DFT results

| Crystal | Symmetry | System | Functional | Remark | Result |
|---|---|---|---|---|---|
| Nb$_{2}$SbO$_{7}$F | Cmmm | - | DFT-LDA | - | conduction-band effective mass 0.30 m_e |
| UCuSb2 | P4/nmm | (100) surface, 6.4 Å film | DFT-LDA | - | calculated band gap 0.00 eV |
| Ni$_{2}$Sn$_{3}$ | R-3c | (10-11)-oriented surface, 10.5 Å thin film | DFT-LDA | - | γ$_{surf}$ 1.20 J/m2 |
| barium iridium trioxide | P6$_{3}$mc | (10-10)-oriented surface, 4.9 Å thin film | DFT (r2SCAN) | - | mean nearest-neighbour (NN) spacing 2.147 Å; vertical distance between the film's topmost and bottommost nuclei 3.123 Å; separation of the closest pair of atoms 2.011 Å |
| molybdenum hemicarbide | R-3m | (11-20)-oriented surface, 5.9 Å thin film | PBEsol+DMFT | - | long-time d-shell moment in the paramagnet (maximum over sites) 0.167 Bohr magnetons; max. instantaneous d moment 1.782 Bohr magnetons; quasiparticle mass enhancement factor m*/m$_{b}$ 1.131 |
| Mn2Au3Al | P4mm | (110) surface, 7.1 Å film | hybrid DFT (HSE06) | - | D(E) averaged from about 0.2 eV below to about 0.2 eV above E$_{F}$ 0.297 states/eV per atom; maximum site-projected spin moment 4.513 Bohr magnetons |
| Co2AgCu | R3m | (11-20) surface, 6.5 Å film | HSE12s | - | D(E) averaged from about 0.2 eV below to about 0.2 eV above E$_{F}$ 0.228 states/eV per atom; spin polarization around the Fermi energy 12.15 %; maximum site-projected spin moment 2.417 Bohr magnetons |
| CsCu$_{5}$Se$_{3}$ | Pmma | (100)-oriented surface, 19.8 Å thin film | DFT (r2SCAN) | - | ionization potential 4.19 eV |
| Ba$_{2}$Sr$_{3}$Ca | Amm2 | - | DFT (PBEsol) | - | volume 52.0 Å^3/atom |
| β-NaS | P63/mmc | - | mTASK | - | hole eff. mass (directional harmonic avg.) 1.341 m_e |
| Nb5W4 | I4/mmm | (110) surface, 13.7 Å film | DFT (PBEsol) | - | D(E) averaged from about 0.2 eV below to about 0.2 eV above E$_{F}$ 0.842 states/eV per atom |
| Nb5Ir4Pd | P4/mmm | (101) surface, 5.6 Å film | DFT (PBEsol) | - | calculated band gap 0.00 eV |
| ZrCuGeAs | P4/nmm | (100)-oriented surface, 3.7 Å thin film | hybrid DFT (HSE06) | - | calculated band gap 0.00 eV |
| GaAlSe$_{3}$ | C2/m | two-dimensional structure, 1 layer thick | PBEsol+D3(BJ) | doubtful: it includes the strain energy of another functional's geometry | E$_{f}$ -0.48 eV/atom |
| Rh$_{3}$Sn$_{4}$ | C2/m | (100)-oriented surface, 6.3 Å thin film | hybrid DFT (HSE06) | - | D(E) averaged from about 0.2 eV below to about 0.2 eV above E$_{F}$ 0.421 states/eV per atom |
| GaAlBAs$_{3}$ | Cm | (010)-oriented surface, 5.6 Å thin film | DFT (r2SCAN) | - | ionization potential 5.37 eV |
| TaRh$_{2}$ | Cmmm | (010)-oriented surface, 17.9 Å thin film | DFT (r2SCAN) | - | D(E) averaged from about 0.2 eV below to about 0.2 eV above E$_{F}$ 0.508 states/eV per atom |
| beryllium mercury zinc telluride (BeHgZn₃Te₅) | #44 | (100) surface plane, d_slab = 6.4 Å | DFT (r2SCAN) | - | γ$_{surf}$ 0.31 J/m2 |
| CrTiCN | P-1 | - | hybrid DFT (HSE06) | - | D(E) averaged from about 0.4 eV below to about 0.4 eV above E$_{F}$ 0.084 states/eV per atom; maximum site-projected spin moment 2.380 Bohr magnetons |
| Ti$_{5}$NbRu$_{6}$ | Immm | (001)-oriented surface, 6.5 Å thin film | hybrid DFT (HSE06) | doubtful: it includes the strain energy of another functional's geometry | γ$_{surf}$ 2.93 J/m2 |
| Hf$_{3}$Ni$_{2}$Zn$_{9}$ | Immm | - | PET-OMat-S (machine-learned potential) | - | lowest optical phonon frequency at Γ (imaginary shown as negative) 15.47 cm⁻¹ |
| MnSi2 | I4/mmm | - | DFT (PBEsol) | - | bulk modulus K 203 GPa |
| PdNiGe | P4/nmm | Au at the Ni position, 1 in every 8 substituted | hybrid DFT (HSE06) | - | D(E) averaged from about 0.4 eV below to about 0.4 eV above E$_{F}$ 0.239 states/eV per atom |
| body-centered tetragonal elemental gallium | - | (110)-oriented surface, 9.9 Å thin film | DFT (r2SCAN) | - | mean nearest-neighbour (NN) spacing 2.831 Å; vertical distance between the film's topmost and bottommost nuclei 8.088 Å; separation of the closest pair of atoms 2.817 Å |